First-principles data

## 2H-MoSe2, substitutional Fe impurity at the Mo site, best-case growth conditions for incorporation, μ_Fe = -0.64 eV and μ_Mo = -1.89 eV with the elemental standard states as zero
r2SCAN+rVV10 with HSE06 band edges results
remark: not checked against measurements
formation energy at the VBM for charge state +2: 1.57 eV
formation energy at the VBM for charge state +1: 1.39 eV
formation energy at the VBM for charge state 0: 1.69 eV
formation energy at the VBM for charge state -1: 2.52 eV
formation energy at the VBM for charge state -2: 3.66 eV
formation energy at the VBM for charge state -3: 5.09 eV

## galena (PbS), substitutional Sn impurity at the S site, best-case growth conditions for incorporation, μ_Sn = 0 eV and μ_S = -1.34 eV with the elemental standard states as zero
r2SCAN+rVV10 with HSE06 band edges results
remark: not checked against measurements
formation energy at the VBM for charge state +4: 0.70 eV
formation energy at the VBM for charge state +2: 1.49 eV
formation energy at the VBM for charge state +1: 1.95 eV
formation energy at the VBM for charge state 0: 2.00 eV

## monoclinic As2Se3 (P21/c), C on Se's site, on the 4e site with 2 As neighbours at a mean 2.41 Å, in the growth that favours it most, with chemical potentials relative to the elements of 0 eV for C and -0.23 eV for Se
r2SCAN+rVV10 with HSE06 band edges results
remark: a lower state may be missing; not checked against measurements
formation energy at the VBM for charge state +2: 2.57 eV
formation energy at the VBM for charge state +1: 3.47 eV

## trigonal Te (P3121), interstitial K, in the growth that favours it most, with chemical potentials relative to the elements of -2.17 eV for K
r2SCAN+rVV10 with HSE06 band edges results
remark: an unsure finite-size correction; a lower state may be missing; not converged with the cell's size; not checked against measurements
formation energy at the VBM for charge state +1: 1.59 eV
midgap formation energy: 1.90 eV